With PBEsol, we obtain for the band of the O-H stretch of OH bonded to Ga (one mode per cell) at the reacting site before the step O-H* + Si(OEt)4 → O-Si(OEt)3* + EtOH on a-InGaZnO₄ (6.9 OH/nm²) (1.2 nm² cell) (remark: one small patch, and a learned potential made the glass) a mean length of the stretching bonds of 0.971 Å.